Calculations on the step from IrCl* + H* to Ir* + HCl* on the IrSi(011) slab terminated by silicon (axes chosen so that c > a > b) with harmonic transition-state theory on rev-vdW-DF2 (remark: this method missed its lab check on barriers; only an estimate, as no saddle converged) yield a log10 of the forward rate constant in s⁻¹ (200 °C, per site at unit coverages) of -4.2, a log10 of the forward rate constant in s⁻¹ (300 °C, per site at unit coverages) of -1.2, a log10 of the forward rate constant in s⁻¹ (400 °C, per site at unit coverages) of 0.8 and a log10 of the backward rate constant in s⁻¹ (300 °C, per site at unit coverages) of 10.6.
With ωB97M-V/C-PCM//B3LYP-D4, we obtain for the aqueous cleavage of the Si-B bond of SiH2(OH)-BH3⁻ (a cluster model of boron-doped silicon) by HF2⁻ (3 further explicit waters, etchant at 1 mol/L, direct path with no adduct) (remark: this method missed its lab check; continuum solvation is poor at so high a charge) a Gibbs energy barrier at 25 °C (largest rise from the reactants or any minimum reached first) of 122.9 kJ/mol and a log10 of the Eyring rate per bond in s⁻¹ (25 °C, 1 mol/L of etchant) of -8.7.
Calculations on an ordered monolayer of the amine C6H7N (R-NH2 → RNH2*, R = phenyl) on bare m-HfO2(-111) surface (2.29 molecules per nm², 1 per cell) with rev-vdW-DF2 (remark: this kind of calculation missed its lab check; such tilts were far too large) yield a tilt of the tails from the surface normal of 64 degrees.
Calculations on Nb on Al's site in wurtzite AlN (P63mc) with r²SCAN (remark: the spin is unsure) yield a unpaired electrons (charge +2) of 0.0, a unpaired electrons (charge +1) of 1, a unpaired electrons (charge 0) of 2, a unpaired electrons (charge -1) of 3, a local moment on the Nb atom (charge +1, in its PAW sphere) of 0.71 μB and a local moment on the Nb atom (charge 0, in its PAW sphere) of 1.35 μB.
With rev-vdW-DF2, we obtain for Ti(CH3CH(CH2)CH3)Br3/Al3Ti(110) (Al-terminated) (remark: this method missed its lab check) a formation energy (against Ti(s), HBr(g), CH4(g) and H2(g)) of -3.35 eV.
Calculations on O-vacancy defect near the interface of an amorphous HfO2 film on amorphous SiO2 (0.3 Å into the amorphous HfO2 from interface 1, at a site bonded to 1 Hf + 1 Si) with HISS (remark: one site in one model; a metastable level in HSE06; a lower structure may be missing; the same calculation in HSE06 missed its lab check) yield a transition level above valence band of amorphous HfO2 (+2/+1) of 4.53 eV.
Calculations on the gas-phase dissociative ionization e⁻ + ZnMe(NiPr2) → ZnMe + NiPr2⁺ (rearranged) + 2 e⁻ with B2GP-PLYP-D3(BJ)//ωB97X-D3(BJ) (remark: not checked against measurements) yield a thermochemical threshold energy at 0 K of 8.20 eV.
With B2GP-PLYP-D3(BJ)//ωB97X-D3(BJ), we obtain for the gas-phase dissociative electron attachment e⁻ + AlCl2(dmae) → AlCl2⁻ + dmae (dmae: 2-dimethylaminoethoxo) (remark: not checked against measurements) a thermochemical threshold energy at 0 K of 4.02 eV.
Calculations on a Ga atom (neighbours O at 1.83, 1.86, 1.88 and 1.95 Å; nearest metal Ga at 3.00 Å; 1.92 Å from the defect) at an O vacancy (charge +2; the missing O was bonded to 4 Ga; nearest metals Ga at 1.9 Å, Ga at 2.1 Å, Ga at 2.4 Å, Ga at 2.6 Å and Ga at 3.1 Å) in amorphous Ga2O3 (a-Ga2O3) with HSE06 ΔSCF on r²SCAN geometries (remark: not checked against measurements; a learned potential made the glass; without the cell's charged background, about 0.2 eV higher per unit of positive charge) yield a core-level Ga 2p binding-energy shift (relative to its element's mean in the defect-free film) of 0.44 eV.
With CCSD(T)//ωB97X-D3(BJ), we obtain for the gas-phase ligand exchange MoOCl3 + Al(CH3)3 → MoO(CH3)Cl2 + Al(CH3)2Cl (remark: not checked against measurements) a reaction enthalpy at 298 K of -83.6 kJ/mol.
Calculations on the ligand transfer O* + NbCl5 → O-NbCl4* + Cl*, which hands Cl to a top In atom (originally bonded to 5 O) on clean bixbyite In2O3(111) (1.78 nm² cell) with r²SCAN+rVV10 (remark: not checked against measurements; a higher saddle may lie on the way; other bonds change too) yield a reverse barrier of 1.99 eV.
With r²SCAN+rVV10, we obtain for the reaction Al* + F* + SiBr4(g) → AlBr* + SiFBr3(g) at a top Al atom (originally bonded to 5 F) on five-coordinate site of α-AlF3(01-12) (1.92 nm² cell) (remark: not checked against measurements; a state may be metastable) a reaction energy of the ligand's uptake of 0.50 eV.
Calculations on strontium at the indium position (Sr_In) in ZnInGaO4 (IGZO) (R3m) with DD-RSH-CAM (remark: a lower state may be missing; the carriers may be the host's own; a charge may not be stable; a further charge may be stable; this method missed its lab check) yield a highest stable charge of 1 e.
Calculations on wurtzite ZnO doped with 25% Mg on the cation sites, with the dopants aligned in continuous columns along the c axis (stress-free, Zn36Mg12O48 cell) with r²SCAN+rVV10 (remark: this method missed its lab check) yield an optical permittivity perpendicular to c of 3.81 and an optical permittivity along c of 3.88.
With r²SCAN-D4//ωB97X-D3(BJ), we obtain for the gas-phase DEA channel SnH2(SiH3) + e⁻ → SnH2 + SiH3⁻ (remark: not checked against measurements) a thermochemical threshold energy at 0 K of 0.50 eV.
Calculations on the undissociated screw dislocation in AlSb (aluminium antimonide) (F-43m) (Burgers vector 1/2⟨110⟩, line along ⟨110⟩, lowest core structure found, dipole array with cores 21 Å apart) with dielectric-dependent r²SCAN hybrid on r²SCAN geometries (remark: the same calculation in HSE06 missed its lab check) yield a highest filled level above the bulk valence band (with a bulk gap of 1.92 eV) of 0.18 eV and a lowest empty level above the bulk valence band (with a bulk gap of 1.92 eV) of 1.59 eV.
With LAK with a full core hole on r²SCAN geometries, we obtain for the O atom (of those within 4 Å) whose 1s level changes most at an O vacancy (charge +2) in amorphous phase of In-Ga-Zn-O with 5:1:3 cation stoichiometry (remark: such values missed their lab check; a learned potential made the glass; some sites aren't minima in HSE06; some sites include a lasting rearrangement of the glass) an onset of the O K-edge absorption (where the cross-section reaches 0.25 Mb, with 1 eV broadening, calibrated to ZnO's measured peak, mean over 16 sites) of 531.44 eV, an onset of the O K-edge absorption (where the cross-section reaches 0.25 Mb, with 1 eV broadening, calibrated to ZnO's measured peak, lowest of 16 sites) of 530.90 eV, an onset of the O K-edge absorption (where the cross-section reaches 0.25 Mb, with 1 eV broadening, calibrated to ZnO's measured peak, highest of 16 sites) of 532.17 eV, a scatter (1σ) of the onset of the O K-edge absorption (over 16 sites) of 0.42 eV, an onset of the O K-edge absorption (where the cross-section reaches 0.25 Mb, with 1 eV broadening, calibrated to ZnO's measured peak, mean over the 3 sites where it's bonded to 2 In and 2 Zn) of 530.93 eV and an onset of the O K-edge absorption (where the cross-section reaches 0.25 Mb, with 1 eV broadening, calibrated to ZnO's measured peak, mean over the 4 sites where it's bonded to 3 In and 1 Zn) of 531.54 eV.
Calculations on gaseous Ru(dmbd)(CO) (name: carbonyl(2,3-dimethylbutadiene)ruthenium) with binary-encounter-Bethe (BEB) theory on Hartree-Fock orbitals with an ωB97M-V threshold (remark: not checked against measurements; Hartree-Fock's electronic state may differ from DFT's) yield a peak total electron-impact ionization cross section of 23.3 Å² and an electron energy at the peak of the ionization cross section of 76 eV.
With r²SCAN-D4/SMD//B3LYP-D4, we obtain for the cleavage of the In–Sb bond by HCl in water for the InCl2(H2O)-SbH2 cluster model of InSb (3 further explicit waters, etchant at 1 mol/L, its parts already together, a path on which the metal first binds the new group) (remark: this method missed its lab check; the change with temperature is unreliable; the metal has fewer neighbors than in many solids, so may react far more easily than its film; the metal may hold too few waters; ωB97M-V's barriers on metals are below measured ones) a log10 of the Eyring rate per bond in s⁻¹ (80 °C, 1 mol/L of preassociated etchant) of 1.3.
With r²SCAN, we obtain for an O atom (neighbours Zn at 2.01 Å (which has 4 O), Zn at 2.03 Å (4 O), Zn at 2.09 Å (4 O), In at 2.24 Å (5 O); 2.35 Å from the defect) at interstitial H (charge 0; as H on metal; nearest metals Zn at 1.8 Å, Zn at 1.8 Å, Zn at 2.9 Å, Zn at 3.1 Å and In at 3.6 Å) in amorphous In-Zn oxide (In:Zn = 1:1) (remark: a learned potential made the glass; this form is never the stable one in HSE06) a net s spin on the atom (in its PAW sphere) of 0.007 electrons and a net p spin on the atom (in its PAW sphere) of 0.182 electrons.
Calculations on an O atom (bonded to 3 In and 1 Zn at 1.96 to 2.27 Å) in amorphous phase of In-Ga-Zn-O with 1:1:2 cation stoichiometry (defect-free, quenched sample 3) with r²SCAN (remark: such values missed their lab check; a learned potential made the glass; the sign means little, as η is near 1) yield a quadrupole coupling C_Q of ¹⁷O of -1.46 MHz and a field-gradient asymmetry η of 0.98.
With HSE06 (partly with r²SCAN force constants) + T-matrix and Boltzmann transport, we obtain for arsenic at the silicon position (As_Si) in 4H-carborundum (P6_3mc) (4H polytype, quasi-cubic (k) Si site, charge +1, no free-carrier scattering, 1e20 defects/cm³, averaged over directions) (remark: the same calculation in r2SCAN missed its lab check on dopants that give free carriers) a lattice thermal conductivity at 300 K (with only the defect's mass change) of 240 W/(m K).
Calculations on the reaction O-H* + MoO2Cl2 → O-MoO2Cl* + HCl at a full inhibitor layer of 1,2,4-triazole (bound by triazole + OH* → C2H2N3* + H2O; 2.7 per nm²) on amorphous Al2O3 with 7.2 OH per 100 Å² of surface (1.11 nm² cell, gas at 10 Pa) with transition-state theory on optB88-vdW//r²SCAN+rVV10 (remark: not checked against measurements; from a constrained structure, not a true saddle; one patch of a glass that a learned potential made; the slab has a lower form; with estimated vibrations) yield a Arrhenius activation energy of the reaction from the adsorbed state (400 °C) of 0.98 eV, a log10 of the rate constant of the reaction from the adsorbed state in s⁻¹ (400 °C) of 5.9, a log10 of the reverse rate constant in s⁻¹ (400 °C) of 10.8 and a log10 of the reaction probability per collision (400 °C) of -2.3.
With harmonic transition-state theory on rev-vdW-DF2, we obtain for CNH2* → NH2* + C* on Mo(111) (remark: this method missed its lab check on barriers) a log10 of the forward rate constant in s⁻¹ (200 °C) of 4.6, a log10 of the forward rate constant in s⁻¹ (300 °C) of 6.2 and a log10 of the forward rate constant in s⁻¹ (400 °C) of 7.3.
With r²SCAN+rVV10, we obtain for the reaction Si-O + HF → Si-F + H-O of one molecule with one Si-O bond in densified a-SiO2 (at one 1.65 Å bond picked for a low transition state, with the attacked Si bonded to 4 O, and the leaving O to 2 Si at an angle of 123° to the bond) (remark: this method missed its lab check on reaction energies; the glass is a bond-switching model) a reaction energy (from the free gas and the empty glass, negative if favourable) of -1.22 eV.
With RPBE//rev-vdW-DF2, we obtain for CO* on Si-terminated C54-TiSi2(111) (remark: the same calculation in rev-vdW-DF2 missed its lab check) an adsorption energy (negative if bound) of -0.90 eV and a formation energy (against CH4(g), H2O(g) and H2(g)) of 1.82 eV.
With HSE06 on r²SCAN geometries, we obtain for a Zn atom (bonded to 4 O at 1.93 to 2.06 Å) in amorphous In-Zn oxide (In:Zn = 1:3) (defect-free, quenched sample 2) (remark: such values missed their lab check; a learned potential made the glass) a quadrupole coupling C_Q of ⁶⁷Zn of 12.9 MHz.
Calculations on an O atom (bonded to 3 In; to 4 In without the defect; 2.87 Å from the defect) at interstitial H (charge -1; as a hydroxyl; nearest metals Ga at 2.5 Å, In at 2.6 Å, In at 2.9 Å, Ga at 3.0 Å and In at 3.1 Å) in amorphous In-Ga-O with In:Ga = 3:1 with r²SCAN (remark: not checked against measurements; a learned potential made the glass; metals trap two of the electrons, and in HSE06 such forms are almost never as stable as charge +1; without the cell's charged background, about 0.2 eV higher per unit of positive charge; with the core hole its sign may differ) yield an initial-state O 1s binding-energy shift (relative to its element's mean in the defect-free film) of 0.05 eV and an initial-state O 1s binding-energy shift (relative to the same atom without the defect) of 0.13 eV.
Calculations on the reaction HfCpCl3 → C5H4Cl3Hf* + H* (by C-H scission; HfCpCl3 = trichloro(cyclopentadienyl)hafnium) at a full inhibitor layer of bis(dimethylamino)dimethylsilane (bound by SiMe2(NMe2)2 → SiC4H12N* + C2H6N*; 1.3 per nm²) on bare W(110) (1.48 nm² cell) with r²SCAN+rVV10 (remark: the inhibitors move aside, over an unknown barrier) yield a reacting C-H distance at the transition state of 1.38 Å, a reacting H-W distance at the transition state of 2.37 Å and a reacting C-W distance at the transition state of 2.36 Å.
Calculations on an K atom adsorbed on divacancy-defective free-standing graphene with RPBE on r²SCAN+rVV10 geometries (remark: the same calculation in r2SCAN+rVV10 missed its lab check) yield a binding energy (at its deepest site, against the free atom, positive if bound) of 1.81 eV, an energy relative to the free atom (at the transition state for passing through) of 5.64 eV, an energy relative to an adatom on the pristine sheet (at its deepest site) of -0.92 eV and an energy relative to an adatom on the pristine sheet (at the transition state for passing through) of 6.52 eV.
With r²SCAN with spin–orbit coupling, we obtain for α-ditantalum carbide (P-3m1) (r2SCAN structure) a product ρλ of resistivity and mean free path (constant mean free path, along a) of 34.3 ×10⁻¹⁶ Ω m², a product ρλ of resistivity and mean free path (constant mean free path, along c) of 25.1 ×10⁻¹⁶ Ω m² and a product ρλ of resistivity and mean free path (constant mean free path, from the conductivity's mean over directions) of 30.6 ×10⁻¹⁶ Ω m².
Calculations on the decomposition of chemisorbed or physisorbed Ti(NH2)Cl4 to surface-bound Ti(NH)Cl4 and H on N/Ti-terminated TiN(100) with rev-vdW-DF2 (remark: this method puts whole depositions too far uphill) yield a reaction energy (each species adsorbed separately) of 0.88 eV.